NaLiGa2Te4 in I-4 / PBEsol / elastic Debye temperature 140.8 K
InHg2AuTe4 in I-42m, fixed AgHg2InTe4 cell / HSE06 / calculated band gap 0.00 eV
Nb2Mn in I4/mcm / r2SCAN / net moment 0.49 μB per atom
Zn$_3$PbSe$_2$Te$_2$ in Amm2, orthorhombic / AK13 / mean electronic relative permittivity 7.653 / long-wavelength refractive index (mean over directions) 2.766
KRhSe2 in R-3m / PBEsol (remark: doubtful) / mean electronic relative permittivity 12.65 / long-wavelength refractive index (mean over directions) 3.557
cubic antiperovskite Mg$_3$NAs, at 2.5 gigapascals / HSE06 / calculated band gap 2.31 eV
ThCdF$_6$ in Fm$\bar{3}$m, cubic / HISS / lowest optical phonon at the zone centre (negative if imaginary) 27.35 cm⁻¹
PbZr$_3$Ca$_4$O$_{12}$ in Im$\bar{3}$m, cubic / PBEsol / mean electron mass 0.35 electron masses
GaAl4As3Bi2 in R3m / r2SCAN (remark: doubtful: the gap is so narrow that the bands may be crossed or inverted) / calculated smallest direct gap 0.063 eV
ordered TiPtGe$_{0.5}$Si$_{0.5}$ in P$\bar{4}$m2, tetragonal, -1.2% equibiaxial strain in (001) / TPSS / volume 17.0 Å³ per atom
ZrBaO$_3$ in Cmmm, orthorhombic / MACE-MPA-0 (machine-learned potential) / energy of formation -3.28 eV per atom [experiment: ZrBaO3 (Pm-3m): formation enthalpy -1779.5 kJ/mol (298 K)]
W$_2$TiC$_2$ in Immm, orthorhombic / PET-OMAD-S (machine-learned potential) / bulk modulus 224 GPa
Co$_5$AlTa$_2$ in C222, orthorhombic, under uniaxial strain of -1.2% in the [100] direction / MACE-MPA-0 (machine-learned potential) / lowest optical phonon at the zone centre (negative if imaginary) 73.68 cm⁻¹
PbRu in Pm$\bar{3}$m, cubic / PBEsol (remark: doubtful) / density of states within about 0.2 eV of the Fermi level 0.287 states/eV per atom
W$_4$Ta in R$\bar{3}$m, rhombohedral, +1% equibiaxial strain in (11$\bar{2}$0) / OFR2 / volume 16.3 Å³ per atom
Ga7P2As3Sb2 in R3m / PBEsol (remark: doubtful) / lattice thermal conductivity along the c axis at 300 K 10.10 W/(m K)